DFT results

DFT-PBEsol gives Pb2Ge3C (Imm2) (on the lattice of Sn2Ge3C) (remark: doubtful) a density of states within about 0.2 eV of the Fermi energy of 0.198 states/eV per atom.
DFT-HSE06 predicts that Ba2MgAu (P3m1) has a density of states within about 0.2 eV of the Fermi energy of 0.952 states/eV per atom.
TM gives Ca2RhAl3 (R-3m) a density of states within about 0.2 eV of the Fermi energy of 0.494 states/eV per atom.
DFT (LDA) predicts that A15 Nb3Si has a density of states within about 0.2 eV of the Fermi energy of 1.287 states/eV per atom.
DFT (LDA) gives Zn3Si (Pmm2) (on the lattice of Cu3Si) a density of states within about 0.2 eV of the Fermi energy of 0.309 states/eV per atom and an average Fermi velocity of 11.09 10⁵ m/s.
DFT-PBEsol predicts that CoNiSi2 (Pmn2_1) has a density of states within about 0.2 eV of the Fermi energy of 0.334 states/eV per atom.
MGGAC gives CaLaAg2As2 (P-3m1) a density of states within about 0.2 eV of the Fermi energy of 0.336 states/eV per atom.
DFT-PBEsol gives Ti2TaGe2Si4 (C222) a density of states within about 0.2 eV of the Fermi energy of 0.303 states/eV per atom, an isotropic shear modulus μ (Hill approximation) of 131.7 GPa, a Young's modulus (Voigt–Reuss–Hill average) of 309.8 GPa, an isotropic Poisson ratio (VRH) of 0.176, a polycrystalline longitudinal elastic wave velocity v_l of 7.022 km/s and a transverse acoustic velocity v_T in polycrystalline form of 4.402 km/s.
DFT (LDA) gives RhPtRuAl3 (P4mm) a density of states within about 0.2 eV of the Fermi energy of 0.235 states/eV per atom.
DFT-PBEsol gives rutile VO2 (P42/mnm) (at 5 GPa) a density of states within about 0.2 eV of the Fermi energy of 0.497 states/eV per atom, an electron spin polarization in an energy window around E_F of 76.18 % and a maximum site-projected spin moment of 0.842 μ_B.
DFT-PBEsol predicts that AlB2-type ScB2 (-0.8% biaxial strain in the (0001) plane) has a density of states within about 0.2 eV of the Fermi energy of 0.309 states/eV per atom, an average Fermi velocity of 6.118 10⁵ m/s, an elastic strain energy of 2.209 meV/atom and a mean in-plane stress σ_∥ (positive = tensile) of -4.436 GPa.
r2SCAN+D3(BJ)-ATM predicts that YTi2N3 (P-3m1) has a density of states within about 0.2 eV of the Fermi energy of 0.335 states/eV per atom.
DFT (LDA) gives Zr2AlN (R-3m) a density of states within about 0.2 eV of the Fermi energy of 0.367 states/eV per atom and an average Fermi velocity of 4.497 10⁵ m/s.
DFT-HSE06 gives HfRuRhGa (F-43m) a density of states within about 0.2 eV of the Fermi energy of 0.049 states/eV per atom.
AM05 gives omega-phase Ti (+2.4% uniaxial strain along [1-100], other dimensions held) (remark: doubtful: the average over energy may be far from the value at the Fermi level itself, and can even change the other way) a density of states within about 0.2 eV of the Fermi energy of 1.022 states/eV per atom.
AM05 gives AgHgBi2As2 (Pm) a density of states within about 0.2 eV of the Fermi energy of 0.363 states/eV per atom.